Simulation summary

rhombohedral BaTiO₃, yttrium at the barium position (Y_Ba) by HSE06 hybrid DFT (remark: not converged with the cell's size; this method missed its lab check on levels) → emission width at 300 K (hole capture at charge 0) 0.69 eV
zinc-blende BN, cerium at the boron position (Ce_B) by HSE06 hybrid DFT (remark: not converged with the cell's size; not checked against measurements) → emission width at 300 K (hole capture at charge 0) 0.58 eV